First-principles data

formula; symmetry; system; method; remark; result
amorphous In-Ga-Zn oxide (In:Ga:Zn = 5:1:6); -; "O atom (bonded to 3 In and 1 Zn; 3.45 Å from the defect) at interstitial H (charge +1; as a hydroxyl; nearest metals In at 2.6 Å, Zn at 2.7 Å, In at 2.8 Å, In at 2.8 Å and Ga at 2.9 Å)"; LAK on r²SCAN geometries; "such values missed their lab check; a learned potential made the glass"; C_Q (e²qQ/h) of ¹⁷O 1.62 MHz
a-InGaZnO (In:Ga:Zn = 1:4:1); -; "In atom (bonded to 6 O; 3.58 Å from the defect) at interstitial H (charge -1; as H on metal; nearest metals Ga at 1.8 Å, In at 1.9 Å, Ga at 2.8 Å, Ga at 3.0 Å and Zn at 3.2 Å)"; r²SCAN; "not checked against measurements; a learned potential made the glass; usually not the lowest form at this charge; without the cell's charged background, about 0.2 eV higher per unit of positive charge; with the core hole its sign may differ"; "initial-state indium 1s core-electron binding energy minus its mean value in the film without defects -0.04 eV; initial-state contribution to the In 1s binding energy shift, referenced to the same atom with no defect present -0.01 eV"
Nb in place of one Si atom 4.2 Å below the Si-terminated MnP-type RhSi(011) surface; -; axes b < a < c; BEEF-vdW on rescaled rev-vdW-DF2 geometries; "the same calculation in rev-vdW-DF2 missed its lab check on pure metals; a whole plane shifted sideways, so it may depend on the slab's size"; Nb_Si defect formation energy with chemical potentials from solid Nb and solid Si 2.28 eV
hydroxylated m-ZrO₂(-111) (4.5 μ-OH per nm²); -; band of the O-H stretch of hydrogen-bonded OH bonded to two Zr (one mode per cell) at the reacting site before the step O-HfCl3* + H2O → O-HfCl2(OH)* + HCl (earlier: HfCl4 binds at O-H and loses Cl as HCl), 1.3 nm² supercell; r²SCAN+rVV10; not checked against measurements; per-cell infrared absorption intensity for light polarized normal to the surface 52 km/mol
an N dangling bond (backed by three Ga) with added F near the interface of Al2SiO5 on GaN(0001); -; 1.2 Å into the GaN from interface 2, the N face, (000-1), of GaN against Al2SiO5; HSE06; one site in one model; "spin-only total magnetic moment of the supercell, charge state 0 0.00 Bohr magnetons; distance from the F atom to its nearest bonded neighbor, N, in the 0 charge state 1.445 Å; IAO atomic charge of F for the defect in charge state 0 -0.21 e"
gaseous Co(vtms)(CO)2(NO); -; name: dicarbonyl(nitrosyl)(vinyltrimethylsilane)cobalt; G0W0@ωB97X-D3(BJ)//ωB97X-D3(BJ); "not checked against measurements; spin-contaminated"; "ionization energy of occupied level 7, counted from the highest, degenerate levels grouped 9.7 eV; ionization energy of occupied level 8, counted from the highest, degenerate levels grouped 10.4 eV; ionization energy of occupied level 9, counted from the highest, degenerate levels grouped 10.6 eV; ionization energy of occupied level 10, counted from the highest, degenerate levels grouped 10.6 eV; ionization energy of occupied level 11, counted from the highest, degenerate levels grouped 10.6 eV; ionization energy of occupied level 12, counted from the highest, degenerate levels grouped 11.0 eV"
hydroxylated rutile SnO2(110), with 4.7 terminal OH and 4.7 bridging OH per nm²; -; "C atom (in C2F3O2; bonded to 2 O and C) of the adsorbed product of the step OH* + CF3COOH → O2CCF3* + H2O, coverage 0.78 per nm²"; HSE06 ΔSCF on r²SCAN+rVV10 geometries; "not checked against measurements; the product may have lower forms; less sure, as electrons probably drifted into a level that the hole pulls down"; C 1s XPS chemical shift referenced to the C atom bonded to C and 2 O in the free CF₃COOH molecule -2.03 eV
a free-standing (0001) film of 6 cation layers cut from hexagonal (P-3m1) La2O3; -; indexed on a 3.9 × 3.9 × 6.1 Å cell, 2×2 cell, bare, doped with 2 Sr for La and 1 O vacancy per 53 Å² cell, dopants in the second cation layer; r²SCAN on r²SCAN+rVV10 geometries; the same calculation in r2SCAN+rVV10 missed its lab check; ΔE_seg from the slab center, negative if favorable -0.002 eV per Sr
cubic BAs; F-43m; Au on B's site; G0W0 from r²SCAN + r²SCAN relaxation energies; "spin-orbit coupling matters here, and is left out; less sure for a partly filled d or f shell; not converged with the cell's size; not checked against measurements"; ε(0/−1) − Ev 1.05 eV
In on Hf's site near the interface of amorphous HfO2 on amorphous InGaZn4O7; -; 1.1 Å into the amorphous HfO2 from interface 2, at a site bonded to 6 O; HSE06; "one site in one model; a metastable level; not converged with the cell's size; this method missed its lab check"; "thermodynamic charge-state transition energy (0/-1) measured from the valence band top of amorphous InGaZn₄O₇ 1.15 eV; Ec − E(0/-1), amorphous InGaZn₄O₇ 1.33 eV; thermodynamic charge-state transition energy (0/-1) measured from the valence band top of amorphous HfO₂ 1.13 eV; Ec − E(0/-1), amorphous HfO₂ 4.42 eV"
zinc-blende-type AlN alloyed with Li and Si at cation fractions of 4.17% and 8.33%, respectively; -; fully relaxed, single Al₄₂Si₄Li₂N₄₈ SQS; PBEsol; not checked against measurements; energy difference from the wurtzite phase, E − E_wurtzite 70.7 meV per formula unit
the gas-phase protolysis Ir(MeCp)(chd) + HBr → Ir(chd)Br + MeCpH; -; MeCpH: 1-methylcyclopentadiene, chd: 1,3-cyclohexadiene; transition-state theory with Eckart tunneling on r²SCAN-D4//ωB97X-D3(BJ); the same calculation in ωB97M-V missed its lab check on rates; "common logarithm of the high-pressure limiting rate coefficient in cm³ molecule⁻¹ s⁻¹ at 100 °C -24.3; common logarithm of the high-pressure limiting rate coefficient in cm³ molecule⁻¹ s⁻¹ at 200 °C -22.1; common logarithm of the high-pressure limiting rate coefficient in cm³ molecule⁻¹ s⁻¹ at 300 °C -20.6; common logarithm of the high-pressure limiting rate coefficient in cm³ molecule⁻¹ s⁻¹ at 400 °C -19.6"